We ran RPBE on C at the asymmetric 61.9° grain boundary (1 -5 5)/(-7 -1 1) (Σ17) in bcc Mo (lowest arrangement found, 2.82 solute atoms per nm²) (remark: not checked against measurements) and found that its E_seg relative to the most stable site in bulk Mo, averaged per solute atom (negative if bound) is -2.07 eV.